Simulation summary

When a Zn atom (bonded to 4 O; 3.08 Å from the defect) at an O vacancy holding one H (charge -1; as H on metal; the missing O was bonded to 2 Ga and 1 Zn; nearest metals Ga at 1.9 Å, Zn at 1.9 Å, Ga at 2.4 Å, Zn at 3.2 Å and Ga at 3.3 Å) in amorphous oxide of Ga and Zn in the atomic ratio 1:1 is calculated with r2SCAN (remark: not checked against measurements; a learned potential made the glass; metals trap two of the electrons, and in HSE06 such forms are almost never as stable as charge +1; without the cell's charged background, about 0.2 eV higher per unit of positive charge; with the core hole its sign may differ), the initial-state contribution to the Zn 1s binding energy shift from the average over Zn atoms in the defect-free film is 0.26 eV and the Zn 1s BE shift (initial state only, same atom, defective minus pristine) is 0.13 eV.

We ran r²SCAN-D4//ωB97X-D3(BJ) on the gas-phase dissociative electron attachment e⁻ + ZnMe(SiMe3) → ZnMe⁻ + SiMe3 (remark: not checked against measurements) and found that its 0 K thermochemical threshold energy is 1.99 eV.

We ran r²SCAN on r²SCAN+rVV10 geometries on a Pbcn Hf0.5Zr0.5O2 (001) slab in vacuum (6 cation layers) (indices in the a, b, c = 5.0, 5.7, 5.2 Å setting, Hf/Zr alternating plane by plane, after adsorption of 1 H2O per side per 28 Å² cell) (remark: not checked against measurements; sensitive to the arrangement of H) and found that its absolute electrostatic potential energy difference between the vacuum regions on either side of the slab is 0.00 eV.

We ran harmonic transition-state theory on rev-vdW-DF2 on Cp(ads) + O(ads) → cyclo[CCHCHCHCH](ads) + OH(ads) on the Ni(111) surface (remark: this method missed its lab check on barriers) and found that its log10 of the site-normalized forward rate constant in s⁻¹ at unit coverages, 200 °C is -1.9, its log10 of the site-normalized forward rate constant in s⁻¹ at unit coverages, 300 °C is 0.7, its log10 of the site-normalized forward rate constant in s⁻¹ at unit coverages, 400 °C is 2.5 and its log10 of the reverse rate constant in s⁻¹ at 300 °C, per site at unit coverages is 8.1.

We ran r²SCAN+rVV10 on a shorted capacitor of tetragonal (P4mm) BaTiO3 (001) between SrO-ended SrMoO3(001) electrodes (17 cation planes thick, ending in TiO2, cubic perovskite SrMoO3 strained to fit the film, abrupt single-domain model, planes counted from the interface that the polarization points away from) (remark: not checked against measurements) and found that its average atoms-in-molecules (AIM) charge per cation in cation layer 7 is 2.30 e, its average atoms-in-molecules (AIM) charge per cation in cation layer 8 is 1.56 e, its average atoms-in-molecules (AIM) charge per cation in cation layer 9 is 2.30 e, its average atoms-in-molecules (AIM) charge per cation in cation layer 10 is 1.56 e, its average atoms-in-molecules (AIM) charge per cation in cation layer 11 is 2.29 e and its average atoms-in-molecules (AIM) charge per cation in cation layer 12 is 1.56 e.

When the B–F bond-breaking reaction between [B(OH)2F-F]⁻ and OH⁻ in aqueous medium (dissociative reaction path, 1 M etchant, 3 added explicit waters) is calculated with LC-ωPBE-D3(BJ)/SMD//B3LYP-D4 (remark: this method missed its lab check; continuum solvation is poor at so high a charge), the ΔG‡(25 °C, largest rise from reactants or any earlier minimum) is 86.3 kJ mol⁻¹ and the log10 of the reaction rate per bond in 1/s from the Eyring equation at 25 °C with 1 M etchant is -2.3.

We ran ωB97X-D3(BJ) on gaseous SnMe(OMe)2⁻ (singlet, anion of: dimethoxo(methyl)tin) and found that its zero-point energy correction is 3.170 eV.

When F-substituted, OH-terminated amorphous InGaZnO4 (rearranged, 1.7 OH nm⁻² replaced) (periodic surface cell, 1.16 nm² in area) is calculated with r²SCAN+rVV10 (remark: one patch of a glass that a learned potential made), the highest occupied state of the slab's upper half relative to the vacuum level is -7.11 eV and the LUMO energy of the top half of the slab with respect to the vacuum level is -4.75 eV.

When an isolated O⁰–Ti⁰ atom pair (most stable electronic state found within the spin-unrestricted approach) is calculated with scalar-relativistic Hartree-Fock (remark: unlike r2SCAN's), the difference between the numbers of majority- and minority-spin electrons at 0.35 Å is 2 and the difference between the numbers of majority- and minority-spin electrons at 0.4 Å is 2.

We ran HSE06 ΔSCF on r²SCAN+rVV10 geometries on an N atom (bonded to 2 H and N; donating an H bond to O) of intact adsorbed N2H4 on non-crystalline Al2O3 carrying 7.2 OH per nm² of surface (surface concentration Γ = 0.90 nm⁻²) (remark: one small patch, and a learned potential made the glass; the surface is metastable, as it has a lower form) and found that its BE(N 1s) relative to E_vac of the surface prior to adsorption (single-line experimental calibration) is 406.32 eV.

When a vacuum-separated HfO2 (101) slab containing 7 cation layers and constructed from the monoclinic structure (space group P21/c) (pristine surface) is calculated with one-shot HSE06 on r²SCAN+rVV10 orbitals and geometries (remark: this method missed its lab check; the k-mesh can miss a band edge), the average bulk-referenced IP of the two surfaces is 7.09 eV.

We ran r2SCAN on L10 TiAl(111) with 8.1 O atoms per nm², deposited at random and annealed (averaged over 2 configurations, surface cell area 111 Å²) and found that its average Al–O bond length between deposited atoms and the substrate is 1.80 Å and its average Ti–O bond length between deposited atoms and the substrate is 1.96 Å.